First-principles data

Crystal & Space group & Case & Theory & Remark & Result \\
\hline
a-In–Ga–Zn–O with cation ratio In:Ga:Zn = 3:1:1 & - & O atom (bonded to 1 In and 2 Zn; 3.04 Å from the defect) at interstitial H (charge +1; as a hydroxyl; nearest metals In at 2.6 Å, In at 2.6 Å, In at 2.6 Å, Ga at 2.7 Å and In at 2.8 Å) & r²SCAN & not checked against measurements; a learned potential made the glass; includes a lasting rearrangement of the glass; without the cell's charged background, about 0.2 eV higher per unit of positive charge; with the core hole its sign may differ & O 1s binding energy shift in the initial-state approximation, relative to the O mean in the pristine film -0.63 eV; initial-state O 1s core-level binding energy shift relative to the same atom in the defect-free structure -0.02 eV \\
Sc at the Σ11 (332)[1$\bar{1}$0] symmetric tilt grain boundary in bcc Mo & - & area per solute atom of 0.93 nm² & RPBE & the same calculation in r2SCAN missed its lab check & ΔE$_{seg}$ for the most stable segregation site, bulk Mo substitutional reference (negative = attractive) -0.52 eV \\
wet-etch step in which aqueous HF$_{2}$⁻ cleaves Ge(OH)$_{3}$-F at the Ge-F bond & - & 3 additional explicit H₂O, etchant at 1 mol L⁻¹, associative reaction path & ωB97M-V/SMD//B3LYP-D4 & this method missed its lab check & electronic energy of the reactant complex relative to the isolated reactants -65.9 kJ/mol; electronic energy of TS1 (Ge–F bond formation and H transfer) relative to the separated reactants -53.9 kJ/mol; E$_{el}$(adduct intermediate) − E$_{el}$(separated reactants) -92.1 kJ/mol; electronic energy of TS2 (Ge-F bond cleavage and H transfer) relative to the separated reactants -56.7 kJ/mol; product complex (PC) electronic energy relative to infinitely separated reactants -86.9 kJ/mol \\
Na adatom on clean anatase-TiO$_{2}$(101), single-adatom limit & - & - & GGA-PBEsol & the same calculation in r2SCAN+rVV10 missed its lab check on barriers & activation energy for adatom hopping along the easiest direction 0.578 eV; activation energy for adatom hopping in the second easiest direction 0.972 eV \\
aqueous [Ni(C3H4N2)2(OH)(H2O)3]⁺ & - & octahedral, triplet, ligand bound by 2 ring N, protonated at ring N ×2; ligand, in any protonation state: pyrazole & ωB97M-V/SMD//B3LYP-D4 with no outer waters & - & Wiberg bond index between Ni and the ring N of the ligand 0.22; Wiberg index for the nickel–hydroxide bond 0.24; smallest Wiberg bond order among the Ni–OH2 bonds 0.13; highest Wiberg bond index (WBI) between Ni and a coordinated water molecule 0.14 \\
Li at the coincidence interface of Cu(111) with N-terminated TiN(111) & - & one solute atom per 0.66 nm², matched at 4:3 surface cells, rotated by 30°, TiN strained by -2.4% and -2.4% & GGA-PBEsol & the same calculation in r2SCAN missed its lab check; an idealized interface, with no sites tried inside the TiN & Rice-Wang change in work of separation per solute atom, solute on the Cu fracture surface (negative if embrittling) 0.25 eV \\
Br-covered Si(100)-p(2×1) with all dimers doubly occupied (one Br per dimer Si) & - & C atom (in CH3; bonded to 3 H, and to Si of the surface) of reacted AlMe3 (split into C2H6AlBr (with Br from the slab, with no bond to the surface) and CH3 (on Si)), coverage 0.85 × 10¹⁴ cm⁻² & PBEsol ΔSCF on r²SCAN+rVV10 geometries & its lab check passed, but had no case like this; other products may be lower & C 1s core-level binding energy (CLBE, from the surface's pre-adsorption vacuum level, aligned to one measured peak) 288.99 eV \\
reaction Ir(C2H4)2(Cp)* + H* → Ir(C2H4)2* + CpH* on Si-terminated IrSi(011) (axes b < a < c) & - & - & RPBE//rev-vdW-DF2 & the path may rise further; the barrier may be far too high, as the path may not begin at the reactant's lowest pose; only an estimate, as no saddle converged & activation barrier with respect to the separately adsorbed reactants 1.07 eV \\
AlCl3/Al-terminated Al3Ta(110) with an Br precoverage of 7.2 nm⁻² & - & surface cell area 1.4 nm² & rev-vdW-DF2 & the surface itself rearranges; the layer has a lower arrangement that the search missed; may include a further rebuilding of the surface & net Bader charge of the adsorbate -0.07 e; ΔΦ$_{ads}$ 0.37 eV; highest adsorbate normal-mode frequency (harmonic approximation) 577 cm⁻¹ \\
amorphous phase of Al$_{2}$SiO$_{5}$ & - & reaction Al-O + HBr → Al-Br + H-O of one molecule with one Al-O bond, one scissile bond of 2.09 Å picked for a low-energy TS, attacked Al centre bearing 5 O, departing O bearing 1 Si and 2 Al at 92° and 132° to the scissile bond & transition-state theory on r²SCAN+rVV10 & not checked against measurements; a learned potential made the glass; no tunnelling or back reaction & lg A at 25 °C (prefactor A in s⁻¹, incl. ZPVE contribution) 12.7; lg A at 400 °C (prefactor A in s⁻¹, incl. ZPVE contribution) 12.5; lg A at 900 °C (prefactor A in s⁻¹, incl. ZPVE contribution) 12.4 \\
wurtzite GaN & P63mc & B on Ga's site next to P on N's site, charge +1, spin 1/2, about Cs symmetry, nucleus: Ga with 3 N at 1.92 to 1.93 Å and 1 P at 2.25 Å, 2.25 Å from the atom with the most spin, mean of 2 alike & DD-PBE0 on HSE06 geometries & this charge is never the stable one; the isotropic part lacks core polarization & A$_{iso}$(⁶⁹Ga) -36.3 MHz; Ga-69 dipolar hyperfine constant A$_{dip}$ (A∥ = A$_{iso}$ + 2A_dip) 4.00 MHz \\
F_i in a-In-Ga-Zn-O (In:Ga:Zn = 2:1:3) & - & q = -1, fluoride, d(F–Zn) = 2.09 Å, d(F–In) = 2.27 Å, 2.37 Å & r²SCAN & a learned potential made the glass & maximum harmonic wavenumber ν̃_max of the defect atoms, host held fixed 358 cm⁻¹; q$_{Bader}$ of that F -0.81 e \\
Ru(Me-amd)2(CO)2 adsorbed on Ru(0001) precovered with 10.1 H per nm² & - & 1.59 nm² cell, Me-amd: N,N'-dimethylacetamidinate & rev-vdW-DF2 & the search may have missed a lower arrangement of the layer & ΔΦ$_{ads}$ -1.13 eV \\
normal spinel magnesium aluminate & - & aluminum-site strontium, μ$_{i}$ = μ$_{i}$(pure element) for every species & rev-vdW-DF2 with HSE06 band edges & not converged with the cell's size; not checked against measurements & formation energy for E$_{F}$ in the middle of the band gap 4.53 eV; equilibrium charge state for a mid-gap Fermi level -1 e \\
HfO2/SiO2 on Si(001) & - & Hf atom (bonded to 6 O at 1.95 to 2.49 Å; 0.8 Å into the amorphous SiO2 from the SiO2/HfO2 interface nearest the channel's lower face) in a stack & r²SCAN ΔSCF on HSE06 geometries & atoms' shifts narrowly missed their lab check; one small model of the interface; a final state kept from drawing electrons into an empty level; the frozen core made Hf's shifts 21% too large in test molecules; includes this model's interface dipole & Hf 4f core-level shift with respect to the mean binding energy in the a-HfO$_{2}$ interior 0.46 eV \\
silicon carbide & P6$_{3}$mc, hexagonal & chlorine on the carbon sublattice at the C core of a basal 90° Shockley partial, 4H polytype, Burgers vector 1/3⟨1-100⟩, line along ⟨11-20⟩, glide plane (0001), core structure: glide set, with the single-period reconstruction, one defect per 12.3 Å of line & HSE06 on r²SCAN geometries & the same calculation in r2SCAN missed its lab check in Si; the clean core has a lower form, which was corrected for & binding energy to the dislocation (positive = attractive) for a mid-gap Fermi level, charge state +1 at the core and +3 in the bulk 2.83 eV; defect–dislocation binding energy for q = +2, positive for attraction 2.90 eV; defect–dislocation binding energy for q = +1, positive for attraction 3.76 eV; defect–dislocation binding energy for q = -1, positive for attraction 4.29 eV \\